Calculated properties

compound  space group  system  method  remark  result
CeMg2Si2  P4/mmm  -  GGA-PBE  -  calculated density 3.91 g/cm3; decomposition energy (negative if stable) -9 meV/atom; E_coh 3.73 eV atom⁻¹; N(EF) 0.92 per eV per atom
MoSrBa2O6  P21/c, No. 14  -  HSE06 hybrid DFT  -  calculated direct band gap 3.69 eV
Ba3Tb2O5I2  P42/mnm  compare: mixture  BEEF-vdW against the same mixture  relaxed again to a c axis 7% longer than its try's  ΔE vs. competing-phase mixture (BEEF-vdW) 33 meV/atom
PBrCl4  P-43m  -  rev-vdW-DF2  -  formation energy from the elements -0.63 eV atom⁻¹
NiFeO(PO4)  C2/c  -  r2SCAN+U  -  largest altermagnetic band splitting 0.45 eV; average altermagnetic spin splitting 0.108 eV
KTiAs  P4/nmm  -  r2SCAN meta-GGA  -  calculated density 2.73 g/cm3; decomposition energy (negative if stable) 87 meV/atom; E_coh 3.51 eV atom⁻¹; N(EF) 0.69 per eV per atom
Cl6O8F4  P-1, No. 2  -  HSE06 hybrid DFT  -  calculated bandgap 3.87 eV
NiLa4Sb2As2  P63/mmc, No. 194  -  r2SCAN meta-GGA  -  formation energy from the elements -1.47 eV atom⁻¹
AgCaLiC4  P1, No. 1  -  HSE06 hybrid DFT  -  calculated direct band gap 4.16 eV
V2TiO7  P21/m, No. 11  -  r2SCAN+U  -  calculated density 3.70 g/cm3
AgKO2  Imma, No. 74  -  r2SCAN+rVV10  -  calculated density 5.41 g/cm3; decomposition energy (negative if stable) 39 meV/atom; E_coh 3.23 eV atom⁻¹
Cr2Na2CP2  I4/mmm, No. 139  -  r2SCAN+rVV10  the magnetic order is undecided  maximum local magnetic moment 1.93 μB; volume magnetization μ0M 0.42 T; absolute DOS spin polarization at EF 78 %; E(lowest non-FM order) − E(FM) 3.7 meV per magnetic atom
Ag2Gd  Imma, No. 74  -  r2SCAN meta-GGA  -  shear modulus of elasticity 20 GPa; Young's modulus 54 GPa
Nb2C3  R-3m, No. 166  -  r2SCAN meta-GGA  -  formation energy from the elements -0.09 eV atom⁻¹
Cr2ScRb4F12  Cm, No. 8  -  r2SCAN+U  -  calculated bandgap 2.28 eV
ThSiS  P4/nmm, No. 129  -  GGA-PBE  -  volume 22.0 Å³/atom